Q: What does mBEEF give for CsBe₄As₃ (space group P4/mmm, tetragonal) (under uniaxial strain of -1.5% in the [001] direction)?
A: The volume is 18.8 Å³/atom.

Task: estimate the SevenNet-0 (machine-learned potential) result for BaSrCa4P2Bi2 (space group I4mm).
Answer: volume 37.8 Å³/atom

Task: estimate the PBEsol result for CoAu5 (space group P4/mmm).
Answer: volume 16.0 Å³/atom

Q: What does PBEsol give for InAl₃P₄ (space group P-4m2, tetragonal)?
A: The volume is 21.6 Å³/atom.